DFT results

- ZrN [No. 225], Ni diffusion via vacancies, on the N sublattice, in a pair with one N vacancy: optB86b-vdW on r²SCAN geometries (remark: the same calculation in r2SCAN missed its lab check) activation energy of diffusion at a fixed vacancy concentration 3.02 eV
- a-InGaZnO (In:Ga:Zn = 10:1:1), O atom (bonded to 4 In; 3.33 Å from the defect) at an O vacancy (charge +2; the missing O was bonded to 2 In, 1 Ga and 1 Zn; nearest metals Zn at 1.9 Å, In at 2.3 Å, In at 2.5 Å, Ga at 2.5 Å and Ga at 3.6 Å): DFT-r2SCAN (remark: not checked against measurements; a learned potential made the glass; without the cell's charged background, about 0.2 eV higher per unit of positive charge; with the core hole its sign may differ) initial-state O 1s binding-energy shift (relative to its element's mean in the defect-free film) 0.41 eV, initial-state O 1s binding-energy shift (relative to the same atom without the defect) 0.16 eV
- antiparallel bilayer of BN in Ab Cb stacking, stacking order: bottom → top, anions: uppercase: RPA@PBEsol on r²SCAN+rVV10 geometries (remark: not checked against measurements; sensitive to the layer spacing, which this method didn't relax) energy relative to Ab Ba stacking 5.54 meV per unit cell
- a-In-Ga-O (cation ratio In:Ga = 3:1), O atom (bonded to 2 In and 1 Ga; 3.58 Å from the defect) at interstitial H (charge -1; as a hydroxyl; nearest metals Ga at 2.4 Å, Ga at 2.5 Å, In at 2.7 Å, Ga at 2.8 Å and In at 3.0 Å): DFT-r2SCAN (remark: not checked against measurements; a learned potential made the glass; it may ionize in a larger cell; metals trap two of the electrons, and in HSE06 such forms are almost never as stable as charge +1; includes a lasting rearrangement of the glass; without the cell's charged background, about 0.2 eV higher per unit of positive charge; with the core hole its sign may differ) initial-state O 1s binding-energy shift (relative to its element's mean in the defect-free film) -0.26 eV, initial-state O 1s binding-energy shift (relative to the same atom without the defect) -0.11 eV
- 4H-SiC, nearest-neighbor P_Si–P_C pair, 4H polytype, charge 0, on the C site with 4 Si at 1.88 to 1.90 Å and the Si site with 4 C at 1.88 to 1.89 Å, atom: C with 1 P at 1.81 Å and 3 Si at 1.89 to 1.90 Å, 1.8 Å from the defect: r²SCAN ΔSCF (remark: such values missed their lab check) core-level C 1s binding-energy shift (relative to the same site in the perfect crystal) 0.29 eV, core-level C 1s binding-energy shift (relative to the mean over C's sites in the perfect crystal) 0.27 eV, initial-state part of the C 1s shift (relative to the same site in the perfect crystal) 0.50 eV, final-state (screening) part of the C 1s shift (relative to the same site in the perfect crystal) -0.21 eV
- w-AlN, nearest-neighbor V_N–B_Al pair, charge -1, atom: B with 2 N at 1.54 to 1.55 Å and 2 Al at 2.30 to 2.38 Å, part of the defect: HSE06 ΔSCF on r²SCAN geometries (remark: such values missed their lab check, which had only other elements) core-level B 1s binding-energy shift (relative to B on Al's site at charge 0) -2.33 eV
- amorphous InGaZnO4 generated with a cooling rate of 270 K/ps, Zn atom (neighbours O at 1.91, 1.96, 2.00 and 2.08 Å; nearest metal Zn at 2.89 Å; 2.42 Å from the defect) at an O vacancy (charge +2; the missing O was bonded to 1 In, 1 Ga and 2 Zn; nearest metals In at 2.4 Å, Zn at 2.4 Å, Ga at 2.6 Å, Zn at 3.0 Å and Zn at 3.2 Å): HSE06 ΔSCF on r²SCAN geometries (remark: not checked against measurements; a learned potential made the glass; without the cell's charged background, about 0.2 eV higher per unit of positive charge) core-level Zn 2p binding-energy shift (relative to its element's mean in the defect-free film) 0.28 eV
- La-doped wurtzite GaN with La on 16.7% of cation sites, (0001) growth plane, +2% biaxial strain, disorder represented by a single quasi-random Ga40La8N48 supercell: DFT-r2SCAN (remark: not checked against measurements) static permittivity perpendicular to c (at fixed strain) 13.53, static permittivity along c (at fixed strain) 14.87